Computed values

Crystal, Theory, Energy relative to the starting structure [eV]
"bulk Si + 1 As + 3 Si (q = +2, config. 170059)", PBEsol, -0.27